Simulation summary

alpha-cristobalite silicon(IV) oxide by DFT (r2SCAN) → directional harmonic mean hole mass ⟨1/m<sub>h</sub>*⟩⁻¹ 1.863 mₑ